Simulation summary

formula	space group	case	functional	remark	Fermi contact term of the ¹¹⁹Sn hyperfine interaction [MHz]	anisotropic ¹¹⁹Sn hyperfine coupling constant b (A∥ = a + 2b) [MHz]
rutile SnO2	P42/mnm	Ga on Sn's site next to Ta on Sn's site, charge +1, spin 1/2, about Cs symmetry, nucleus: Sn with 6 O at 2.00 to 2.19 Å, 2.19 Å from the atom with the most spin	r²SCAN on HSE06 geometries	the isotropic part lacks core polarization	120	4.62